DFT results

According to DFT (r2SCAN), Ti<sub>8</sub>Mg<sub>6</sub>N<sub>7</sub> [R-3m] has a shear strain γ at the maximum of the stress–strain curve of 5 % and an ideal strength τ<sub>max</sub> for (001)[100] shear of 2.2 GPa.

According to DFT (r2SCAN), ZrRaO<sub>3</sub> [Pm-3m] has a net magnetization of 0.00 μB/atom.

According to DFT (r2SCAN), ScIrO4 [I41md] has a density of 7.34 g/cm³, a decomposition energy ΔE<sub>d</sub> (compound minus competing phases) of 54 meV per atom and an E<sub>coh</sub> per atom of 5.78 eV per atom.

According to DFT (PBEsol), the (103) surface of LuMnCoSi2 [P4/nmm] has a work function φ of 4.24 eV.